Crystal; Space group; Case; Method; Remark; Result
Pb4Cd3S7; Cm, no. 8; neutral Cd vacancy (site 3 of 3), 42 atoms/cell; DFT (r2SCAN); -; "average nearest-neighbor outward relaxation at the defect site 0.176 Å; maximum host-atom displacement 0.202 Å"
Ra2LaOsO6; Fm-3m; (110) surface, 6.1 Å film; DFT-PBEsol; not the ground state; electron affinity (EA) 2.65 eV
PaO2(110) slab; Fm-3m, no. 225; 5.7-Å-thick slab; hybrid DFT (HSE06); doubtful: it includes the strain energy of another functional's geometry; surface energy σ 1.44 J/m2
pyrite-type SiN2; -; substitutional F impurity at the N site, substituted fraction x = 1/16; hybrid DFT (HSE06); -; substitution energy E_sub 0.08 eV
ZrPt2S2Se4; Cm; sheet, 2 layers; rVV10; doubtful; VBM depth below vacuum 5.69 eV
CaPt2AlSi(100) slab; P4/nmm, no. 129; 4.1-Å-thick slab; hybrid DFT (HSE06); -; computed band-gap energy 0.00 eV
Ge6SSe3Te2; P1, no. 1; substitutional Sb impurity at the Te site (site 2 of 2), substituted fraction x = 1/8; DFT (r2SCAN); doubtful: it relaxed to a cell whose proportions differ from the given one's by over 8%; substitution energy E_sub 0.60 eV
TaNb2VN4; P-6m2, no. 187; -; MACE-MPA-0 (machine-learned potential); -; K0 340 GPa
Bi4SeS; P-3m1; -; vdW-DF3-opt1; -; density of states N(E) averaged over approximately EF ± 0.4 eV 0.500 states/eV per atom
CoOsF6; R-3, no. 148; -; DFT (r2SCAN); -; net magnetic moment μ 0.62 μB/atom
BaZrAs2O8; C2/m, no. 12; substitutional Ge impurity at the As site, substituted fraction x = 1/8; DFT (r2SCAN); -; "total magnetic moment per cell 1 μ_B; maximum spin magnetic moment on a single atom 0.740 μ_B"
CoPt3; Pm-3m; Cd substituting for Pt, 1 in 24; DFT (r2SCAN); doubtful: it includes the strain energy of another functional's geometry; substitution energy E_sub 0.24 eV
SrPdZnGa2; I-4m2, no. 119; neutral Sr vacancy, relative to the pure elements, supercell of 25 atoms; DFT-PBEsol; -; formation enthalpy 3.31 eV
Ti4W; P21/m, no. 11; -; hybrid DFT (HSE06); -; computed band-gap energy 0.00 eV
BeZn3SeTe3(010) slab; Cm, no. 8; 8.3-Å-thick slab; hybrid DFT (HSE06); -; computed band-gap energy 2.90 eV
Na2PtS2(010) slab; Immm, no. 71; 13.2-Å-thick slab; hybrid DFT (HSE06); -; electron affinity (EA) 3.85 eV